Al2Cu3 (space group No. 12) by DFT (PBEsol) → volume 12.6 Å³ per atom
HfO2 (space group No. 61), (001) slab, t_film = 15.1 Å by DFT (PBEsol) → ionization potential 7.23 eV
TiW (space group Cmmm) by r2SCAN meta-GGA → density of states within about 0.4 eV of the Fermi level 1.177 states/eV per atom
HfS2TaTe2 (space group No. 10), 2D sheet, 1-layer by rVV10 → density of states within about 0.2 eV of the Fermi level 0.541 states/eV per atom
MoSSe (space group No. 12), 2D sheet, 1-layer by DFT-LDA → electron affinity 4.27 eV
LiPt6Zn (space group No. 123) by DFT (PBEsol) → density of states within about 0.4 eV of the Fermi level 0.691 states/eV per atom
ordered AlP0.25As0.75 (space group No. 38), neutral Al vacancy (next to 3 As and 1 P), 32 atoms per supercell by DFT (PBEsol) → mean outward shift of the defect site's first shell of neighbours -0.158 Å, largest shift of a host atom 0.293 Å
L12 Au3Pd, (111) slab, t_film = 4.7 Å by DFT (PBE) → work function 5.58 eV
KWO3 (space group Pm-3m) by LDA (VWN) → density of states within about 0.4 eV of the Fermi level 0.199 states/eV per atom
Ba3HfO9Ti2 (space group No. 25), Sr atom occupying a Ba lattice site (site 1 of 2), 1 out of 6 by DFT (PBE) → lattice constant a 4.065 Å, lattice constant b 12.12 Å, lattice constant c 4.175 Å, mean distance from the doped site to its 12 nearest neighbours 2.892 Å, change in volume per atom -1.182 %
rocksalt HfN, C atom occupying a N lattice site, 1 out of 16 by DFT (PBEsol) → substitution energy 1.31 eV
MgLu2Ga (space group Fm-3m), (110) surface, 7.5 Å film by SCAN (remark: doubtful: it includes the strain energy of another functional's geometry) → surface energy 1.08 J/m²